DFT results

SOGGA11 gives Cd3MgS2Se2 [No. 65] (uniaxially strained by +0.5% along [010]) a V/N of 21.2 Å^3/atom.

r²SCAN predicts that Nb5CoZn4 [No. 123] (with the lattice vectors of Hf5CoZn4) has an avg. NN distance r_NN of 2.802 Å and a Nb-site bond distance averaged over the first neighbor shell of 2.906 Å.

r²SCAN+D3(BJ) predicts that HfSn2Te6 [No. 12] (uniaxially strained by -0.5% along [001]) has a maximum distance from Sn to its first-shell neighbors of 3.026 Å.

GGA-PBEsol predicts that Li3NbS2Se2 [No. 9] has a V/N of 28.7 Å^3/atom.